A (001)-oriented surface of B1 yttrium monosulfide (thickness t = 16.6 Å) was studied in LDA (VWN) (remark: doubtful: it includes the strain energy of another functional's geometry), where its surface energy per unit area equals 0.8 J m⁻². Within WC, a (100)-oriented surface of Mo1 Si2 Ti1 (Pmn2₁) (thickness t = 3.9 Å) (remark: doubtful: it includes the strain energy of another functional's geometry) is found to have a surface energy per unit area of 2.2 J m⁻². Within PBE+D2, the (0001) surface of ilmenite-type LiNbO3 (R-3) (18.9 Å film) (remark: doubtful: it includes the strain energy of another functional's geometry) is found to have a surface energy per unit area of 0.6 J m⁻². Within LDA, a (001)-oriented surface of Ge1 Hf1 V1 (I4/mmm) (thickness t = 14.4 Å) (remark: doubtful: it includes the strain energy of another functional's geometry) is found to have a surface energy per unit area of 2.0 J m⁻². Within PBE, a (110)-oriented surface of Co1 Fe2 Pd1 (P4/mmm) (thickness t = 3.9 Å) is found to have a surface energy per unit area of 1.9 J m⁻². Within PET-OMat-S (machine-learned potential), a (001)-oriented surface of m-zirconia (thickness t = 10.4 Å) is found to have a surface energy per unit area of 1.2 J m⁻². Experiment gives ZrO2 (monoclinic, P21/c) a mean surface energy of 1.9 J/m² (surface enthalpy, derived from experimental data). Within r2SCAN, a (11-20)-oriented surface of Mn1 N2 Na2 (P-3m1) (thickness t = 8.9 Å) (remark: doubtful: it includes the strain energy of another functional's geometry) is found to have a surface energy per unit area of 0.1 J m⁻². Within LDA, a (10-10)-oriented surface of Se1 Sn3 Te2 (P-3m1) (thickness t = 15.1 Å) (remark: doubtful: it includes the strain energy of another functional's geometry) is found to have a surface energy per unit area of 0.5 J m⁻². Within PBEsol, a (110)-oriented surface of C2 Nb1 Ta1 (P4/mmm) (thickness t = 11.1 Å) is found to have a surface energy per unit area of 1.8 J m⁻². Within r²SCAN+D3(BJ), a (11-20)-oriented surface of layered hexagonal aluminum nitride (P6₃/mmc) (thickness t = 6.6 Å) is found to have a surface energy per unit area of 2.5 J m⁻². A (0001)-oriented surface of Cu3 In1 O2 (R-3m) (thickness t = 9.7 Å) was studied in LDA (remark: doubtful: it includes the strain energy of another functional's geometry), where its surface energy per unit area equals 0.4 J m⁻². Within PBEsol, a (010)-oriented surface of Ge1 Si1 Zr2 (Pmn2₁) (thickness t = 7.0 Å) is found to have a surface energy per unit area of 2.3 J m⁻². Within PBE, a (100)-oriented surface of Co1 Cu1 P2 Y1 (I-4m2) (thickness t = 7.7 Å) is found to have a surface energy per unit area of 1.4 J m⁻². A (110)-oriented surface of gallium antimonide-I (thickness t = 6.5 Å) was studied in r2SCAN, where its surface energy per unit area equals 0.6 J m⁻². Within MACE-MPA-0 (machine-learned potential), a (11-20)-oriented surface of wurtzite indium antimonide (P6₃mc) (thickness t = 11.4 Å) is found to have a surface energy per unit area of 0.4 J m⁻². Within PBEsol, the (100) surface of ε-Cu3Sn (Pmmn) (6.4 Å film) is found to have a surface energy per unit area of 1.1 J m⁻². The (11-20) surface of Au3AgIn (P3m1) (4.6 Å film) was studied in PBEsol (remark: doubtful: it includes the strain energy of another functional's geometry), where its surface energy per unit area equals 0.9 J m⁻². A (110)-oriented surface of In1 N3 Sc1 Y1 (I4mm) (thickness t = 4.7 Å) was studied in PBEsol, where its surface energy per unit area equals 1.0 J m⁻². Within PET-OMat-S (machine-learned potential), a (110)-oriented surface of Al2 Co1 Ru1 (Fm-3m) (thickness t = 8.2 Å) is found to have a surface energy per unit area of 2.2 J m⁻². The (110) surface of TaTe4 (P4/mcc) (9.2 Å film) was studied in r2SCAN (remark: doubtful: it includes the strain energy of another functional's geometry), where its surface energy per unit area equals 0.2 J m⁻². Within PBE, a (10-10)-oriented surface of Ba1 Na1 P1 (P-62m) (thickness t = 20.4 Å) (remark: doubtful: it includes the strain energy of another functional's geometry) is found to have a surface energy per unit area of 0.6 J m⁻². A (001)-oriented surface of Ge1 O4 Sn1 (P2₁/c) (thickness t = 9.8 Å) was studied in PBE+D3(BJ) (remark: doubtful: it includes the strain energy of another functional's geometry), where its surface energy per unit area equals 1.6 J m⁻². Within r2SCAN, the (100) surface of GaAl2P3 (I-4m2) (5.8 Å film) (remark: doubtful: it includes the strain energy of another functional's geometry) is found to have a surface energy per unit area of 1.1 J m⁻². A (101)-oriented surface of Ge1 Pb4 Si1 (P4/mmm) (thickness t = 12.4 Å) was studied in PBE, where its surface energy per unit area equals 0.4 J m⁻².